Calculated properties

We ran rev-vdW-DF2 on the reaction N2H4* → NH2NH* + H* on Ir(100) (remark: not checked against measurements) and found that its ΔE_rxn (species adsorbed separately) is -0.38 eV.
We ran rev-vdW-DF2 on the reaction SiI3* → SiI2* + I* on Si-terminated C49-TiSi2(021) (axes a < c < b) (remark: not checked against measurements; the surface itself rearranges; an adsorbate has partly split) and found that its ΔE_rxn (species adsorbed separately) is -0.56 eV.
We ran HSE06-D3(BJ)//r2SCAN+rVV10 on the etch step (*O)SiF3 + CH3F(g) → *OCH3 + SiF4(g) (CH3F breaking the last Si-O back bond; once the site has reacted with 1 HF) on α-quartz SiO2(0001) with a surface F density of 9.7 nm⁻² (1.44 nm² surface cell) (remark: not checked against measurements; other bonds change too) and found that its reaction energy ΔEr (free reactants → free products) is -0.13 eV, its E(adsorbed products) − E(separated reactants) is -0.31 eV and its desorption energy of the gas-phase product is 0.18 eV.
We ran r2SCAN+rVV10//rev-vdW-DF2 on the reaction SiF(CH3)2* → SiFCH3* + CH3* on Pt(111) (remark: not checked against measurements) and found that its ΔE_rxn (species adsorbed separately) is -0.66 eV.
When splitting of chemisorbed CH3C(CH3)CH3 into adsorbed CH3C(CH2)CH3 and a hydrogen adatom on Al-terminated NiAl(100) is calculated with RPBE//rev-vdW-DF2 (remark: not checked against measurements), the ΔE_rxn (species adsorbed separately) is -0.31 eV.
We ran r2SCAN+rVV10//rev-vdW-DF2 on the MoI4 + SiI3 → MoI3 + SiI4 reaction with all species adsorbed on Si-terminated Mo5Si3(110) (remark: this method puts whole depositions too far uphill) and found that its ΔE_rxn (species adsorbed separately) is -2.00 eV.
When the reaction La-O + HF → La-F + H-O of one molecule with one La-O bond in La2Hf2O7 glass (lowest located in a site search for this bond type) is calculated with r2SCAN+rVV10 (remark: this method missed its lab check on reaction energies; a learned potential made the glass; the search is unsure in glasses with a metal), the ΔEr with respect to the isolated gas molecule and the empty glass host (exothermic if < 0) is -2.29 eV.
When the dissociation of adsorbed N2H4 into 2 adsorbed NH2 on Rh(211) at an acac precoverage of 1.7 nm⁻² (1.78 nm² cell, acac: acetylacetonate) is calculated with optB88-vdW//rev-vdW-DF2 (remark: not checked against measurements), the ΔE_rxn (species adsorbed separately) is -1.94 eV.
We ran HSE06-D3(BJ)//r2SCAN+rVV10 with a ωB97M-V cluster correction on the etch step (*N)GeF3 + HF(g) → *NH + GeF4(g) (HF breaking the last Ge-N back bond; once the site has reacted with 2 HF; Ge in place of the reacting Si atom; the site also has a dative bond to *NH; the site also has a dative bond to *NH2) on β-Si3N4(0001) with 6.0 × 10¹⁴ NH2/cm² and 6.0 × 10¹⁴ NH/cm² (1.50 nm² surface cell) (remark: not checked against measurements; other bonds change too; the reference surface relaxed to a lower form) and found that its reaction energy ΔEr (free reactants → free products) is 0.62 eV.
When the reaction Si2H6* → SiH3SiH2* + H* on Ni/Si-terminated NiSi(010) (axes b < a < c) is calculated with RPBE//rev-vdW-DF2 (remark: not checked against measurements; an adsorbate has partly split), the ΔE_rxn (species adsorbed separately) is -0.61 eV.
When the surface dissociation step CH2CH* + * → C2H2* + H* on Si/Ti-terminated Ti5Si3(0001) is calculated with RPBE//rev-vdW-DF2 (remark: not checked against measurements; the program warned about an electronic state), the ΔE_rxn (species adsorbed separately) is -1.84 eV.
When the etch step (*Si)2SiBr2 → the surface without it + SiBr2(g) (SiBr2 leaving; once the site has reacted with 1 Br2) on Si(100)-(2×1), with one Br on each dimer atom (1.18 nm² cell) is calculated with HSE06-D3(BJ)//r2SCAN+rVV10 (remark: not checked against measurements; includes the strain of a crowded layer; one ligand starts as a bridge to another atom; other bonds change too), the energy change of the surface reaction up to the adsorbed products, without desorption is 0.61 eV.
We ran RPBE//rev-vdW-DF2 on the elementary step Si2H6* → SiH3SiH2* + H* on the Si termination of tetragonal MoSi2(112) at 5.6 nm⁻² I precoverage (surface cell area 1.24 nm²) (remark: not checked against measurements; the surface itself rearranges; the layer rearranges into a higher form than its reference, and a lower one may exist; the search may have missed a lower arrangement of the layer) and found that its ΔE_rxn (species adsorbed separately) is 0.70 eV.
We ran rev-vdW-DF2 on r2SCAN+rVV10 geometries on the reaction Si-H + H2 → Si-H + H2 of one molecule with one Si-H bond in silicon-rich amorphous SiN:H network in which H makes up 13% of the atoms (Si52N56H16 cell) (1.46 Å bond taken as typical, attacked Si (1 H, 2 N, 1 Si), leaving H (1 Si)) (remark: the same calculation in r2SCAN+rVV10 missed its lab check on reaction energies; the glass is a bond-switching model; an exchange, so it measures only a rearrangement of the glass) and found that its ΔE_rxn (vs. free molecule + empty glass, by-product removed to the gas phase, negative = favourable) is 0.00 eV.
When Al(N(CH3)2)3* + CuCl* → Al(N(CH3)2)3Cl* + Cu* on Al/Cu-terminated η2-CuAl(001), axes b < c < a is calculated with optB88-vdW//rev-vdW-DF2 (remark: this method puts whole depositions too far uphill), the ΔE_rxn (species adsorbed separately) is -0.10 eV.
We ran rev-vdW-DF2 on the CH2CH* → CH2* + CH* step on Al-terminated D0₂₃ ZrAl3(110) (remark: not checked against measurements) and found that its ΔE_rxn (species adsorbed separately) is -0.46 eV.